Simulation summary

Task: estimate the DFT-PBEsol result for PbHgSSe (space group P3m1).
Answer: calculated density 6.919 g/cm³, average nearest-neighbor distance 2.668 Å, length of lattice vector a 4.204 Å, c lattice constant 8.136 Å and ⟨dNN⟩ (Pb site, 4-fold coordination) 2.930 Å

Q: What does DFT-PBEsol give for Ga3Pt2SrBa (space group Cm)?
A: The DOS within ~0.2 eV of EF is 0.467 states/eV per atom.

Task: estimate the MACE-MPA-0 (machine-learned potential) result for BAl4PSb4 (space group R3m).
Answer: lowest ω_opt(Γ) (< 0 if imaginary) 38.90 cm⁻¹

Task: estimate the DFT-HSE06 result for ZnAgGd2 (space group P4/mmm) (-1% biaxial strain in the (001) plane).
Answer: DOS within ~0.2 eV of EF 0.554 states/eV per atom, spin polarization around the Fermi energy 13.89 %, largest on-site spin moment 7.347 Bohr magnetons, energy difference ΔE with respect to the unstrained lattice 1.418 meV/atom and average in-plane stress (σxx + σyy)/2 (tensile > 0) -0.913 GPa

Q: What does DFT-r2SCAN give for Al6CuRu2 (space group C2/m) (Immm order)?
A: The length of lattice vector a is 7.160 Å, the lattice constant b is 12.28 Å, the c lattice constant is 4.113 Å, the calculated density is 4.795 g/cm³ and the average nearest-neighbor distance is 2.500 Å.

Q: What does DFT-r2SCAN give for Sn4H8N2S2 (space group C2/c) (+1% biaxial strain in the (001) plane)?
A: The reciprocal of the direction-averaged inverse hole effective mass is 2.569 m_0.

Q: What does DFT-r2SCAN give for Y3GaSe4S2 (space group P1)?
A: The volume is 25.1 Å^3/atom.

Q: What does MACE-MPA-0 (machine-learned potential) give for Hg2Cd3Se4Te (space group Imm2) (-1% biaxial strain in the (100) plane)?
A: The volume is 31.5 Å^3/atom.

Q: What does r2SCAN+rVV10 give for Al4InP2Sb3 (space group Imm2) (+1.5% uniaxial strain along [001], other dimensions held) (remark: doubtful)?
A: The average electron effective mass is 0.39 m_0.

Task: estimate the MACE-MPA-0 (machine-learned potential) result for AlAu6Ni (space group P4/mmm).
Answer: volume 16.7 Å^3/atom

Task: estimate the DFT-PBEsol result for HgCdSe2 (space group P4/mmm) (on the lattice of CdHgS2).
Answer: elastic stiffness coefficient c13 76.50 GPa, elastic stiffness coefficient c33 227.7 GPa, elastic stiffness coefficient c44 21.08 GPa, Poisson's ratio (Voigt–Reuss–Hill average) 0.369, longitudinal acoustic velocity (polycrystalline average) 4.237 km s⁻¹ and polycrystalline transverse sound velocity 1.929 km s⁻¹

Task: estimate the DFT-PBEsol result for Cu3Pt2Co2 (space group C2/m) (+1.5% biaxial strain in the (001) plane).
Answer: distance from copper to the furthest atom in its first coordination sphere 2.708 Å and out-of-plane strain normal to (001) -1.313 %

Q: What does HSE03 give for V2MgB6 (space group P6/mmm)?
A: The DOS within ~0.2 eV of EF is 0.218 states/eV per atom.

Q: What does DFT-HSE06 give for Al2SSe2 (space group I41md) (at 4 GPa)?
A: The length of lattice vector a is 6.774 Å, the c lattice constant is 10.63 Å, the calculated density is 3.324 g/cm³, the average nearest-neighbor distance is 2.262 Å, the shortest center-to-vertex distance in the S coordination polyhedron is 2.192 Å and the distance from sulfur to the furthest atom in its first coordination sphere is 2.192 Å.

Task: estimate the HISS result for AuFe4GeC2 (space group P-6m2) (remark: doubtful).
Answer: volume 12.1 Å^3/atom

Task: estimate the r2SCAN+D3(BJ) result for C2H4O2SSe (space group Pc) (at 1.5 GPa).
Answer: calculated lowest direct bandgap 3.466 eV

Task: estimate the DFT-PBEsol result for Cu4ZrSnSe6 (space group Cm) (on the lattice of Cu4ZrSnS6).
Answer: calculated electronic band gap 0.00 eV

Task: estimate the PET-OMat-S (machine-learned potential) result for WNb11 (space group Cmmm).
Answer: bulk modulus B0 177 GPa

Q: What does DFT-PBEsol give for HfZrS3 (space group C2/m) (+1.6% uniaxial strain along [100])?
A: The DOS within ~0.2 eV of EF is 0.438 states/eV per atom, the energy difference ΔE with respect to the unstrained lattice is 1.932 meV/atom and the uniaxial normal stress (compression negative) is 1.941 GPa.

Task: estimate the EAM (force field) result for Cu2Pt2Co3 (space group C2/m).
Answer: lowest ω_opt(Γ) (< 0 if imaginary) 62.11 cm⁻¹

Task: estimate the DFT-r2SCAN result for Co6Nb4Ta3 (space group R-3m) (-1.5% biaxial strain in the (0001) plane).
Answer: DOS within ~0.4 eV of EF 0.986 states/eV per atom, energy difference ΔE with respect to the unstrained lattice 8.873 meV/atom and average in-plane stress (σxx + σyy)/2 (tensile > 0) -6.497 GPa

Task: estimate the DFT-r2SCAN result for zirconium germanate (space group Cmmm).
Answer: heat of formation -2.67 eV atom⁻¹

Q: What does optB88-vdW give for Cu6SiGe (space group Pmm2) (-3% uniaxial strain along [100])?
A: The DOS within ~0.2 eV of EF is 0.269 states/eV per atom.

Task: estimate the r2SCAN+D3(BJ) result for Zn5HgSiO8 (space group Immm).
Answer: average electron effective mass 0.23 m_0

Q: What does r2SCAN+rVV10 give for hexagonal strontium nickelate (space group P63/mmc) (at 9 GPa)?
A: The average electron effective mass is 1.20 m_0.

Task: estimate the DFT-r2SCAN result for Ga6Hg2CdHf3 (space group C2/m) (at 6 GPa).
Answer: length of lattice vector a 9.853 Å, lattice constant b 5.906 Å, c lattice constant 7.091 Å, calculated density 11.83 g/cm³, average nearest-neighbor distance 2.859 Å and shortest center-to-vertex distance in the Hg coordination polyhedron 2.869 Å

Q: What does DFT-r2SCAN give for TaSn2AlO6 (space group Fm-3m) (on the lattice of ScSn2TaO6)?
A: The reciprocal of the direction-averaged inverse hole effective mass is 0.450 m_0 and the 50th-percentile optical transition energy is 5.439 eV.

Task: estimate the DFT-HSE06 result for Mn2VTiS8 (space group P-1) (P-1 order with 33% unlike pairs).
Answer: calculated electronic band gap 0.00 eV

Q: What does DFT-r2SCAN give for Sn2AuSr (space group Cmcm) (+2% uniaxial strain along [100])?
A: The volume is 27.9 Å^3/atom.

Q: What does DFT-r2SCAN give for PdCo4Sc5 (space group P4/mmm) (-3% biaxial strain in the (001) plane) (remark: doubtful)?
A: The energy difference ΔE with respect to the unstrained lattice is 21.16 meV/atom.

Task: estimate the HLE17 result for SrMn2O8 (space group P-3m1).
Answer: average electron effective mass 2.29 m_0

Q: What does DFT-PBEsol give for NaBiPb2O6 (space group P4mm)?
A: The calculated density is 7.823 g/cm³, the average nearest-neighbor distance is 2.138 Å, the length of lattice vector a is 5.523 Å, the c lattice constant is 5.166 Å and the ⟨dNN⟩ (Pb site, 6-fold coordination) is 2.298 Å.